Computed values

| formula | symmetry | system | method | CO adsorption energy E_ads calculated within the random-phase approximation (RPA) [eV] |
|---|---|---|---|---|
| HfCoP(0 1 0) | Pnma | sites: 2 | RPA, on RPBE's structures | -2.04 |
| wurtzite MgTe(11-20) | - | sites: 1 | the study of adsorption in the RPA (on RPBE's orbitals and r2SCAN+rVV10's structures) | -0.32 |